Simulation summary

6-cation-layer unsupported (112) slab of anatase TiO<sub>2</sub> (space group I41/amd), each surface carrying 3 added H<sub>2</sub>O per 29 Å² by HSE06 on r2SCAN+rVV10 geometries (remark: not checked against measurements; these methods wrongly put other TiO2 phases below rutile) -> energy relative to the bulk rutile (P42/mnm) phase and free H2O at 0 K -232.1 meV per cation, energy of the crystal that it was cut from relative to the bulk rutile (P42/mnm) phase -91.7 meV per cation